1. clean (-111)-oriented slab of monoclinic HfO2, reaction Hf* + NbF5(g) → [1 Nb in Hf's place, with 1 F adsorbed]* + HfF4(g) at a top Hf atom (originally bonded to 6 O), 1.31 nm² supercell: ωB97M-V//r²SCAN+rVV10 (remark: not checked against measurements) ΔE_conv -0.66 eV